Formula, Symmetry, Case, Theory, Remark, Result
BN, F-43m, "sulfur atom occupying a nitrogen lattice site adjacent to a boron vacancy, charge +1, spin 1/2, about Cs symmetry, nucleus: B with 4 N at 1.55 to 1.58 Å, 1.55 Å from the atom with the most spin, mean of 2 alike", HSE06, may be spin-contaminated; in a test radical the isotropic part was over 25% off the all-electron value, ¹¹B isotropic HFCC -16.4 MHz; dipolar hyperfine coupling T of ¹¹B (A∥ = a_iso + 2T) 2.77 MHz
OH adsorbed on Mo(321) precovered with 10.8 F per nm², -, 1.11 nm² cell, rev-vdW-DF2, -, minimum bond length from adsorbed-species oxygen to surface molybdenum 2.09 Å; d_O–H of the adsorbed species 0.98 Å
anatase TiO2(001) surface hydroxylated with 4.7 singly coordinated (terminal) OH per nm², -, "reaction O-H* + O-Ti(OMe)3* → (O)2Ti(OMe)2* + MeOH (later ligand exchange; following O-H* + Ti(OMe)4 → O-Ti(OMe)3* + MeOH; the grafted Ti is bonded to one O and one OH of the surface), slab model with a 1.28 nm² lateral cell", HSE06-D3(BJ)//r2SCAN+rVV10, not checked against measurements, "energy of reaction to the separated products, best of the sites examined 0.68 eV"
Ge, Fd-3m, "cleavage along a (111) plane doped with Sn at Ge sites, tin sheet concentration 1.79/nm², equivalent to 1 in every 4 primitive planar cells, neutral supercell, split at an interlayer distance of 2.46 Å", r2SCAN, -, unrelaxed E_sep (opening δ = 0.25 Å) 0.184 J/m2; unrelaxed E_sep (opening δ = 0.45 Å) 0.478 J/m2; unrelaxed E_sep (opening δ = 0.6 Å) 0.723 J/m2; unrelaxed E_sep (opening δ = 0.65 Å) 0.805 J/m2; unrelaxed E_sep (opening δ = 0.9 Å) 1.200 J/m2; unrelaxed E_sep (opening δ = 1.4 Å) 1.837 J/m2
gas-phase dissociative ionization e⁻ + YEt2(NH2) → YEt2⁺ + NH2 + 2 e⁻, -, -, CCSD(T)//ωB97X-D3(BJ), not checked against measurements, 0 K thermochemical threshold energy 9.48 eV
reaction Zr(CH3O)(MeCp)* → Zr(MeCp)* + CH3O* on Si-terminated ZrSi2(021) (axes c < a < b), -, -, harmonic transition-state theory on RPBE//rev-vdW-DF2, -, log₁₀ of the forward rate constant k_f (s⁻¹) at 200 °C 8.6; log₁₀ of the forward rate constant k_f (s⁻¹) at 300 °C 9.4; log₁₀ of the forward rate constant k_f (s⁻¹) at 400 °C 10.0; log10 of the backward rate constant in site⁻¹ s⁻¹ at 300 °C and unit coverages 4.9
"surface reaction RuH2(PF3)4_ads → RuH(PF3)4_ads + H_ads on RuAl(110), Al/Ru termination", -, -, rev-vdW-DF2, this method missed its lab check; a pose with a barely broken bond is lower; an earlier saddle may be higher; further bonds break past the saddle; the top lies below the separated reactants or products, activation energy from the adsorbed reactant -0.03 eV
tetragonal SrTiO3, I4/mcm, "magnesium atom occupying a titanium lattice site adjacent to a hydrogen interstitial, charge -1, Cs symmetry, local vibrational mode: the 2nd highest of 3, a bend or wag of H across its bond to O", RPBE at r2SCAN's lattice, the perfect host has unstable modes in r2SCAN, ω_harm 952 1/cm
hydrogen loss from adsorbed CH3CH2I (CH3CH2I* → CH3CHI* + H*) on the Rh(111) slab carrying 1.9 preadsorbed C5H4Me groups per nm², -, slab area 1.57 × 10⁻¹⁴ cm² per cell, RPBE//rev-vdW-DF2, "only an estimate, as no saddle converged; the clean surface's cell may differ in width; the clean surface's value is doubtful; further bonds break past the saddle; the top lies below the separated reactants or products", "transition-state destabilization relative to the clean surface, both energies referenced to the gas (positive = less stable) 0.53 eV"
AlEt3 adsorbed on bare AlN(10-10), -, "coverage 1.08 per nm², reacted: split into AlC4H10 (on Al and N) and C2H5 (on Al), 1 Al-C bond opened", rev-vdW-DF2//r2SCAN+rVV10, "not checked against measurements; counts from the monomer, though the vapour can be largely dimers; other products may be lower", reactive adsorption energy from the gas (negative if exothermic) -3.60 eV
chd adsorbed on Ir(111) precovered with 1.9 (MeCp) per nm², -, "1.61 nm² cell, chd: 1,3-cyclohexadiene", optB88-vdW//rev-vdW-DF2, the same calculation in rev-vdW-DF2 missed its lab check on clean surfaces; the clean surface's cell may differ in width, adsorption energy difference from the bare surface (positive if weaker) 0.27 eV
SiF3I* → SiF2I* + F* on the Ni/Si-terminated NiSi(010) surface (lattice parameters b < a < c), -, -, harmonic transition-state theory on rev-vdW-DF2, "this method missed its lab check on barriers; the path may rise further; only an estimate, as no saddle converged", log₁₀ of the forward rate constant k_f (s⁻¹) at 200 °C 9.0; log₁₀ of the forward rate constant k_f (s⁻¹) at 300 °C 9.6; log₁₀ of the forward rate constant k_f (s⁻¹) at 400 °C 9.9; log10 of the backward rate constant in site⁻¹ s⁻¹ at 300 °C and unit coverages 0.9; log10 of the reaction probability per incident gas molecule at 300 °C -3.4
(111)-cut slab of r-phase (R3) HfO2 with 5 cationic layers and vacuum on both sides, -, "indexed on a 5.1 × 5.1 × 5.1 Å cell, with 2 × (O replaced by NH) on each face per 44 Å² cell, faces named by its polarization as cut", r2SCAN on r2SCAN+rVV10 geometries, "not checked against measurements; the film left that phase as it relaxed, and what it became depends on the search", "slab excess energy over the bulk crystal and isolated NH3 and H2O at 0 K, divided by the combined area of both faces 1.793 J/m2; ΔE vs. bulk m-phase (P21/c) and free NH3 and H2O at 0 K 696.7 meV per cation"
Zn2SnO4 (P4122) with Ti on 3.12% of the Zn sites (7.7×10²⁰ cm⁻³), -, "periodic array of neutral dopants, site beside 6 O, at the undoped r2SCAN lattice, no spin-orbit coupling", TASK on r2SCAN geometries, not checked against measurements, "rms electron–defect scattering matrix element of the dopant multiplied by supercell volume Ω, for q = 0.63 Å⁻¹ at 1.11 eV from the conduction band edge 17 eV Å³"
additional C atom in a-W4N, -, "in one cell, at the most stable site, with nearby atoms W 2.14, W 2.14, W 2.17, W 2.26, W 2.29, W 2.42, W 2.43 Å away, without zero-point energy", r2SCAN, not checked against measurements; a learned potential made the glass, "solution energy at the most stable site per atom, relative to diamond -1.09 eV"
WN (tungsten nitride), Pm-3m, lanthanum interstitial, optB86b-vdW on r2SCAN geometries, not checked against measurements; a lower resting form isn't counted, La defect formation energy (reference: elemental bulk La) 3.19 eV
V_O–F pair near the monoclinic HfO2(001)/amorphous SiO2 heterointerface, -, "0.8 Å from interface 2, on the monoclinic HfO2 side", HISS, one site in one model; a lower state of another sort isn't counted; not checked against measurements, binding energy (positive if bound) relative to a free F atom (Fermi level at the VBM of monoclinic HfO2) 3.10 eV; binding energy (positive if bound) relative to a free F atom (Fermi level at mid-gap of monoclinic HfO2) 6.36 eV
ordered Hf0.5Zr0.5O2, Pc, "lanthanum atom occupying a zirconium lattice site adjacent to an oxygen vacancy, at an O site coordinated by 1 Hf and 2 Zr (mean distance 2.11 Å), magnetic moment 0 μB in charge state +1 and 1 μB in charge state 0", r2SCAN, "from an extrapolated curve; such barriers missed their lab check, and real ones can be far lower", "electron capture barrier E_b (classical, CCD, initial charge state q = +1) 0.02 eV"
α-cristobalite SiO2(101) surface with 4.9 single silanol groups per nm², -, "band of the rock of CH3 bonded to O (6 modes per cell) at the reacting site before the step O-Hf(OMe)3* + H2O → O-Hf(OH)(OMe)2* + MeOH (earlier: Hf(OMe)4 monomer binds at O-H and loses OMe as MeOH), computational cell 1.6 nm² in area", rev-vdW-DF2, such values missed their lab check in r2SCAN+rVV10, harmonic band position averaged over modes with intensities as weights 1142 1/cm
bare α-Al2O3(0001), -, "reaction AlCl3(PEt3)2* + 3 H* (on O) → Al vacancy holding 3 H + AlCl3(PEt3)2(g) at a top Al atom (originally bonded to 3 O), 1.37 nm² cell", HSE06-D3(BJ)//r2SCAN+rVV10, not checked against measurements; a state may be metastable; crowded by its periodic images, energy cost of releasing the etch product from the surface into the gas phase 3.34 eV
cubic BAs, -, "Hf_i migration, path: the lowest for long-range travel, charge +2", r2SCAN, not checked against measurements, "activation energy for migration under hydrostatic strain, volume change -1.5% 2.451 eV; activation energy for migration under hydrostatic strain, volume change +1.5% 2.361 eV; lowest migration barrier over all orientations under -2% biaxial strain in the (001) plane 2.431 eV; lowest migration barrier over all orientations under +2% biaxial strain in the (001) plane 2.304 eV; lowest migration barrier over all orientations with uniaxial stress along [110] giving -1% strain 2.301 eV; lowest migration barrier over all orientations with uniaxial stress along [110] giving +1% strain 2.223 eV"
Al3Sc, Pm-3m, "L12 structure, under a constant hydrostatic pressure of 4 GPa, in tension along [100], other stresses relaxed, stress and strain counted from the hydrostatic state", r2SCAN, -, enthalpy per atom at 1% tensile strain relative to zero strain 1.1 meV per atom; enthalpy per atom at 2.5% tensile strain relative to zero strain 6.6 meV per atom; enthalpy per atom at 5% tensile strain relative to zero strain 25.3 meV per atom; enthalpy per atom at 7.5% tensile strain relative to zero strain 54.0 meV per atom; enthalpy per atom at 10% tensile strain relative to zero strain 90.9 meV per atom; enthalpy per atom at 12.5% tensile strain relative to zero strain 132.8 meV per atom
Ni(CH2CHCH2)(CH2CHCH)(ads) → Ni(CH2CHCH2)(ads) + CH2CHCH(ads) on Ni2Al3(10-11) with Al termination, -, -, r2SCAN+rVV10//rev-vdW-DF2, this method puts whole depositions too far uphill, "reaction energy E_rxn, non-interacting separate adsorbates -0.06 eV"
wurtzite BeO, P6_3mc, "Hf_i migration, path: the lowest for long-range travel within one plane, charge +2", HSE06, a rival form or path lies close; not checked against measurements, "migration volume ΔV_m = ∂E_m/∂P 3.9 Å³; strain derivative of the migration barrier for biaxial strain in the (001) plane (tensile positive) -181 meV/%; (∂E_m/∂ε)_min over orientations, uniaxial stress along [100], tension positive -170 meV/%; maximum strain derivative of the migration barrier over orientations, uniaxial stress along [100] (tensile strain positive) 65 meV/%"
the gas-phase dissociation Co(MeCp)(C4H6)⁻ (rearranged) → Co(C4H6)⁻ + MeCp, -, ligand: butadiene, ωB97M-V//ωB97X-D3(BJ), not checked against measurements; the double hybrid and the other functionals disagree; a ground state's spin is unsure; spin-contaminated, ΔE of dissociation at 0 K 3.47 eV
SiO2 on (11-20)-oriented SiC (4H polytype), -, "Si atom (bonded to 2 O at 1.64 Å, 1 C at 2.01 Å and 1 Si at 2.48 Å; 1.6 Å from the defect's centre; 1.3 Å into the amorphous SiO2 from the interface) at an O vacancy (charge 0; 1.7 Å into the amorphous SiO2 from the interface) in a stack", HSE06 ΔSCF, atoms' shifts narrowly missed their lab check; one small model of the interface; the frozen core made Si's shifts 12% too large in test molecules, Si 2p chemical shift relative to the same atom in the absence of the defect -0.78 eV
amorphous In-Ga-Zn oxide (In:Ga:Zn = 4:1:1), -, "O atom (bonded to 2 In and 1 Ga; 3.28 Å from the defect) at an O vacancy (charge 0; the missing O was bonded to 2 In, 1 Ga and 1 Zn; nearest metals Zn at 1.7 Å, Ga at 1.7 Å, In at 2.4 Å, In at 2.4 Å and Ga at 3.3 Å)", r2SCAN, not checked against measurements; a learned potential made the glass; with the core hole its sign may differ, initial-state O 1s core-level shift (CLS) from the mean O binding energy in the defect-free film 0.00 eV; initial-state O 1s core-level shift (CLS) from the same atom's binding energy in the pristine structure 0.08 eV
gaseous Al(SiMe3)Cl, -, name: chloro(trimethylsilyl)aluminium, binary-encounter-Bethe (BEB) theory on G0W0 levels//ωB97X-D3(BJ), not checked against measurements, electron energy at the ionization cross section maximum 62 eV
clean (110) surface of tungsten, -, "C atom (bonded to H, 2 C and Ru; one of 4 alike) of intact adsorbed RuCp2, coverage = 0.88/nm2", r2SCAN ΔSCF on r2SCAN+rVV10 geometries, "its lab check passed, but had no case like this; partly dissociated, with a bond stretched by over 18%", "C 1s core-level binding energy (CLBE, Fermi-level reference, aligned to one measured peak) 284.49 eV"
rhombohedral LaAlO3, R-3c, "Sr on La's site, net spin 1 μB at charge 0 and 0 μB at charge -1", HSE06 + one-dimensional multiphonon theory, "from an extrapolated curve; other routes probably dominate; such values missed their lab check badly, and real capture can be far faster", "direct multiphonon hole capture cross-section at 300 K, charge state -1 3.3e-15 cm²; direct multiphonon hole capture cross-section at 150 K, charge state -1 1.5e-15 cm²; direct multiphonon hole capture cross-section at 450 K, charge state -1 5e-15 cm²; direct multiphonon hole capture coefficient at 300 K for the defect in charge state -1 2.4e-08 cm³/s; E_a(σ_p) near 300 K, q = -1 before capture 0.03 eV"
bixbyite In2O3, -, "carbon atom occupying an oxygen lattice site adjacent to a gallium atom occupying an indium lattice site, charge +3, spin 1/2, on the In site with 6 O at a mean 2.19 Å, about C1 symmetry, nucleus: Ga with 3 O at 1.85 to 1.86 Å and 1 C at 1.91 Å, part of the defect, 3.31 Å from the atom with the most spin", r2SCAN on HSE06 geometries, probably depends on the cell's size; the isotropic part lacks core polarization; in a test radical the isotropic part was over 25% off the all-electron value, "isotropic hyperfine parameter a(⁶⁹Ga) 6.99 MHz; b(⁶⁹Ga) (axial hf term, A∥ = a + 2b) 4.58 MHz"
"thermal ALD of MoSi2 on Mo/Si-terminated tetragonal MoSi2(110) from MoF5, then SiH4, then H2", -, "doses: 10 Pa for 2 s then 100 Pa for 10 s then 100 Pa for 10 s, with 5 s purges", a mean-field microkinetic model on RPBE//rev-vdW-DF2 (worse than guessing on published processes), this model missed its lab check; growth from the precursor alone may be false; some by-products' volatility is assumed; self-limited growth; the amount may depend on the film's assumed reach, net growth per cycle (GPC) of Mo at 300 °C 0.40 atoms/nm²; net growth per cycle (GPC) of Si at 300 °C 0.81 atoms/nm²; net growth per cycle (GPC) of Mo at 400 °C 2.9 atoms/nm²; net growth per cycle (GPC) of Si at 400 °C 5.8 atoms/nm²